When Hf₃N₄ [I4̄3d, no. 220] is calculated with MACE-MPA-0+D3(BJ) (machine-learned potential), the enthalpy of formation is -1.6 eV/atom.
When Rb₄AgCl₅ [Immm, no. 71] is calculated with PW91 (remark: doubtful: it includes the strain energy of another functional's geometry), the enthalpy of formation is -1.7 eV/atom.
We ran GGA-PBEsol on ScZn₃B [Pm3̄m, no. 221] and found that its enthalpy of formation is 0.2 eV/atom.
When TaNbO₅ [P2₁/m, no. 11] is calculated with MACE-MPA-0 (machine-learned potential), the enthalpy of formation is -2.9 eV/atom.